tetragonal W7Mo (P-4m2, No. 115), under uniaxial strain of -1% in the [110] direction
functional: TPSS
remark: doubtful
N(E) within ~0.2 eV of EF: 0.394 states/eV per atom

trigonal In2GaSeS3 (P3m1, No. 156), under 6 GPa
functional: PBE+D3
N(E) within ~0.2 eV of EF: 0.450 states/eV per atom

hexagonal TaGe2 (P6222, No. 180), (10-10) plane strained biaxially by -4.5%, remaining dimensions unchanged
functional: DFT (r2SCAN)
N(E) within ~0.2 eV of EF: 0.316 states/eV per atom
strain energy per atom: 104.5 meV per atom
mean biaxial stress (tension positive): -25.68 GPa

Ru (Im-3m)
functional: DFT-PBEsol
N(E) within ~0.2 eV of EF: 1.893 states/eV per atom
⟨vF⟩: 3.791 10⁵ m/s

hexagonal ZrSSe (P-6m2, No. 187)
functional: rev-vdW-DF2
remark: doubtful
N(E) within ~0.2 eV of EF: 0.237 states/eV per atom

tetragonal CsV2P2 (I4/mmm, No. 139)
functional: DFT-PBE
N(E) within ~0.2 eV of EF: 0.935 states/eV per atom

MnFe6Pt (P4/mmm)
functional: r2SCAN+rVV10
N(E) within ~0.2 eV of EF: 0.638 states/eV per atom
spin polarisation in the vicinity of the Fermi level: -61.04 %
maximum site-projected spin moment: 3.360 Bohr magnetons

SiSn (P-3m1)
functional: DFT (r2SCAN)
N(E) within ~0.2 eV of EF: 0.252 states/eV per atom

La3Si2 (P4/mbm), -0.8% biaxial strain in the (001) plane
functional: DFT (LDA)
N(E) within ~0.2 eV of EF: 1.114 states/eV per atom
strain energy per atom: 1.297 meV per atom
mean biaxial stress (tension positive): -1.020 GPa

tetragonal AgCoAl (I4mm, No. 107)
functional: DFT-PBE
N(E) within ~0.2 eV of EF: 0.474 states/eV per atom

rhombohedral Ta4Mo2RuCo (R-3m, No. 166), (0001)-plane biaxial strain: -1%
functional: DFT-PBE
N(E) within ~0.2 eV of EF: 0.466 states/eV per atom
spin polarisation in the vicinity of the Fermi level: 45.25 %
maximum site-projected spin moment: 1.075 Bohr magnetons

gamma-TiAl (P4/mmm, No. 123)
functional: DFT-PBE
N(E) within ~0.2 eV of EF: 0.875 states/eV per atom
⟨vF⟩: 3.772 10⁵ m/s